First-principles data

With PBE+U, we obtain for Li2Co2Ta2O9 in P-3c1 a formation energy from the elements of -2.4 eV atom⁻¹.
With AM05, we obtain for dithallium carbonate in C2/m ((010)-plane biaxial strain: +3%) a calculated E_g of 2.3 eV.